When CuCo [#166] is calculated with vdW-DF-C09 (remark: doubtful: it includes the strain energy of another functional's geometry), the E_f is 0.15 eV/atom.

When Ta₂Cl [#12] is calculated with DFT (r2SCAN), the E_f is -0.12 eV/atom.

We ran PET-OMat-S+D3(BJ) (machine-learned potential) on ZnHg₂S₃ [#119] and found that its E_f is -0.40 eV/atom.

When Nb₂FeSr₃O₉ [#164] is calculated with PBE+U, the E_f is -3.02 eV/atom.

We ran RPBE on ordered SnS₀.₆Te₀.₄ [#139] (remark: doubtful: it includes the strain energy of another functional's geometry) and found that its E_f is -0.23 eV/atom.

When TaNb₂TiC₄ [#10] is calculated with DFT (r2SCAN), the E_f is -0.83 eV/atom.

When Ta₅ZrC₆ [#164] is calculated with DFT (PBE) (remark: doubtful: it includes the strain energy of another functional's geometry), the E_f is -0.75 eV/atom.

We ran PET-OMat-S (machine-learned potential) on an ultrathin sheet of Ga₂AlLi₃S₆ and found that its E_f is -0.93 eV/atom.

We ran DFT (PBE) on ZnLa₄CaSe₈ [#82] and found that its E_f is -1.75 eV/atom.

When Fe₄RbO₅F [#12] is calculated with PBE+U, the E_f is -1.50 eV/atom.

We ran PBE+U on ZrNiRbF₇ [#63] and found that its E_f is -3.40 eV/atom.

We ran DFT (PBEsol) on SnCuBaTe₄ [#82] (remark: doubtful: it includes the strain energy of another functional's geometry) and found that its E_f is -0.47 eV/atom.